Calculations on BeMnS2 (I-42d) (at 4.5 GPa) with PBEsol yield a calculated bandgap energy of 1.48 eV.